Simulation summary

Task: estimate the GGA-PBEsol result for the (10$\bar{1}$0) face of magnesium plumbide (Mg$_{2}$Pb) in P$\bar{3}$m1, no. 164 (11.7 Å film).
Answer: work function Φ 3.63 eV

Q: What does GGA-PBE give for the neutral oxygen vacancy (site 3 of 3) in theta-alumina (30-atom cell, O-rich)?
A: The ΔE$_{f}$ is 6.63 eV.